Computed values

We ran r²SCAN+rVV10 on Cd5P2I4 (Pm) and found that its B_0 is 25 GPa.
We ran r²SCAN+rVV10 on ditellurium pentoxide (#15) and found that its B_0 is 66 GPa.
We ran DFT-r2SCAN on Sc2TaCo3 (#65) and found that its B_0 is 136 GPa.
We ran DFT-r2SCAN on Mg4FeS5 (#166) and found that its B_0 is 82 GPa.
When Li3CaSi8 (P-3m1) is calculated with DFT-r2SCAN, the B_0 is 47 GPa.
When Hf2Nb2Te (#129) is calculated with r²SCAN+rVV10, the B_0 is 66 GPa.
We ran DFT-r2SCAN on Re3Mn (#194) and found that its B_0 is 304 GPa.
When GeSi2O6 (#145) is calculated with DFT-r2SCAN, the B_0 is 42 GPa.
When calcium peroxide (#205) is calculated with DFT-r2SCAN, the B_0 is 101 GPa.
We ran r²SCAN+rVV10 on MgZnTe2 (P-4m2) and found that its B_0 is 45 GPa.
When Ba3CaMg5Bi6 (#8) is calculated with DFT-r2SCAN, the B_0 is 34 GPa.
We ran r²SCAN+U on Ta2VO6 (#60) and found that its B_0 is 163 GPa.